compound & space group & case & functional & remark & result & lab value \\
\hline
K2TiTaO6 & Fm-3m & - & r2SCAN & - & E_form -2.69 eV per atom & - \\
stannite Cu2CdSnS4 & I-42m & +2.4% [100] uniaxial strain & r2SCAN & - & atomic volume 21.3 Å3/atom & - \\
RhCu2Zn3 & P4/mmm & - & HSE06 & - & electronic DOS in a window of about ±0.2 eV centered on the Fermi energy 0.223 states/eV per atom & - \\
tetragonal TiZn2Si & P4/mmm & -1% biaxial strain parallel to (001) & HSEsol & - & electronic DOS in a window of about ±0.2 eV centered on the Fermi energy 0.203 states/eV per atom; average band velocity magnitude at EF 8.627 10⁵ m/s; strain energy 2.705 meV atom⁻¹; mean in-plane normal stress in the tension-positive convention -3.211 GPa & - \\
monoclinic Ca2InSbO6 & C2/m & - & SevenNet-0+D3(BJ) (machine-learned potential) & - & wavenumber of the lowest-lying optical phonon at the Brillouin zone centre (negative if imaginary) 48.08 cm^-1 & - \\
cubic BaCd4La & F-43m & at the lattice parameters of BaMg4La & r2SCAN & - & electron-phonon interaction constant lambda 0.778; electronic mean free path ℓ at 300 K 2.958 nm & - \\
SrO & P63/mmc & - & WC & doubtful: it includes the strain energy of another functional's geometry & ΔE relative to the B1 phase 75.72 meV atom⁻¹ & - \\
PbSnS2 & C2/m & - & r2SCAN & - & a-axis length 13.81 Å; b 4.168 Å; c-axis lattice parameter 7.232 Å; D_calc 6.321 g/cm3; nearest-neighbor distance averaged over all atoms 2.912 Å; lattice angle β of the conventional cell 100.1 deg & PbSnS2 (teallite, GeS type, Pnma): density = 6.501 g/cm³ (298 K, X-ray diffraction) \\
rhombohedral MgZrN2 & R-3m & - & SCAN & - & atomic volume 11.4 Å3/atom & - \\
rhombohedral CaScTeSe & R3m & - & PET-OMat-S (machine-learned potential) & - & E_form -1.55 eV per atom & - \\
monoclinic N & C2/c & -1% [001] uniaxial strain & r2SCAN+D3(BJ) & - & strain energy 0.258 meV atom⁻¹; applied uniaxial stress (σ > 0 for tension) -0.115 GPa & - \\
tetragonal Pt5Al & P4/mmm & - & LDA & - & atomic volume 14.5 Å3/atom & - \\